Calculations on a (110)-oriented surface of GaYH2 [Cmcm, orthorhombic] with r2SCAN+rVV10 yield a γ_surf of 1.07 J/m^2.
Calculations on a (111)-oriented surface of Sn2GaTa5 [I4/mcm, tetragonal] with DFT (r2SCAN) (remark: perhaps lowered by a distortion) yield a γ_surf of 2.03 J/m^2.
Calculations on the (210) surface of Ni8BeGe3 [Pm] (no spin) with DFT (r2SCAN) yield a γ_surf of 1.74 J/m^2.
With DFT (r2SCAN), we obtain for a (211)-oriented surface of Sn7Ga [P-43m, cubic] a γ_surf of 0.66 J/m^2.
With r2SCAN+rVV10, we obtain for a (100)-oriented surface of NF3 [P-1, triclinic] a γ_surf of 0.10 J/m^2.
With DFT (r2SCAN), we obtain for a (210)-oriented surface of IrBiSe [P213, cubic] (remark: may be polar) a γ_surf of 1.14 J/m^2.
Calculations on a (130)-oriented surface of AgBO2 [Cc, monoclinic] with DFT (r2SCAN) (remark: may be polar) yield a γ_surf of 0.57 J/m^2.
With r2SCAN+rVV10, we obtain for the (111) surface of CsGeTe2 [P21/c] a γ_surf of 0.31 J/m^2.
With DFT (r2SCAN), we obtain for the (02-21) surface of CaInO2 [R-3m] (remark: perhaps lowered by a distortion) a γ_surf of 0.05 J/m^2.
With DFT (r2SCAN), we obtain for the (01-11) surface of Sc3CN [P3m1] a γ_surf of 1.57 J/m^2.
With DFT (r2SCAN), we obtain for a (010)-oriented surface of InBiNa2Se4 [P2/c, monoclinic] (remark: perhaps lowered by a distortion) a γ_surf of 0.23 J/m^2.
Calculations on a (001)-oriented surface of Nb19Ge5 [P2/m, monoclinic] with DFT (r2SCAN) yield a γ_surf of 2.16 J/m^2.
With DFT (r2SCAN), we obtain for a (100)-oriented surface of B1 InN a γ_surf of 1.00 J/m^2.
Calculations on the (321) surface of Er3MgHg4 [Im-3m] with DFT (LDA) yield a γ_surf of 1.21 J/m^2.
With DFT (r2SCAN), we obtain for the (101) surface of Sc3C4 [P4/m] a γ_surf of 1.41 J/m^2.
With r2SCAN+rVV10, we obtain for a (10-11)-oriented surface of VCu2Te2 [R-3m, rhombohedral] a γ_surf of 0.68 J/m^2.
With DFT (r2SCAN), we obtain for a (1-10)-oriented surface of AlGa3La2N6 [P1, triclinic] a γ_surf of 1.31 J/m^2.
With r2SCAN+rVV10, we obtain for a (123)-oriented surface of CdMgI4 [I-4, tetragonal] a γ_surf of 0.26 J/m^2.
Calculations on a (111)-oriented surface of Zn2LiGe [Fm-3m, cubic] with DFT (r2SCAN) yield a γ_surf of 0.48 J/m^2.
With DFT (r2SCAN), we obtain for the (110) surface of La8NiRh5 [I-4] (no spin) a γ_surf of 0.84 J/m^2.
Calculations on a (110)-oriented surface of SiO2 [Cc, monoclinic] with DFT (r2SCAN) yield a γ_surf of 1.34 J/m^2. Measurements on SiO2 (amorphous) find a mean surface energy of 0.259 J/m² (296 K, surface enthalpy, dried precipitated silica gel, heat of solution calorimetry).
With DFT (r2SCAN), we obtain for a (103)-oriented surface of Ru5Si3 [P4/mmm, tetragonal] a γ_surf of 2.18 J/m^2.
Calculations on a (001)-oriented surface of In2GeTe3 [Immm, orthorhombic] with DFT (r2SCAN) yield a γ_surf of 0.30 J/m^2.
Calculations on the (111) surface of BaTaO3 [Pm-3m] with DFT (r2SCAN) yield a γ_surf of 1.47 J/m^2.
Calculations on the (010) surface of B2CN [Pmma] with DFT (r2SCAN) yield a γ_surf of 2.36 J/m^2.
Calculations on a (10-14)-oriented surface of Cr2MnNiO6 [R3, rhombohedral] with r2SCAN+U (remark: may be polar) yield a γ_surf of 1.50 J/m^2.
Calculations on a (120)-oriented surface of MgNaBr2Cl [Pnma, orthorhombic] with DFT (r2SCAN) yield a γ_surf of 0.26 J/m^2.
With r2SCAN+rVV10, we obtain for a (210)-oriented surface of AgNa3GeTe4 [P-43n, cubic] a γ_surf of 0.28 J/m^2.
With DFT (r2SCAN), we obtain for the (311) surface of PbW2O6 [Fm-3m] (another cut) a γ_surf of 1.22 J/m^2.
Calculations on the (10-12) surface of Ni4V2O9 [P-3c1] with r2SCAN+U yield a γ_surf of 1.24 J/m^2.
With DFT (r2SCAN), we obtain for a (01-15)-oriented surface of HgAgBa4GeSb [R3m, rhombohedral] a γ_surf of 0.51 J/m^2.
With DFT (r2SCAN), we obtain for a (102)-oriented surface of chalcopyrite-type CuPN2 a γ_surf of 1.65 J/m^2.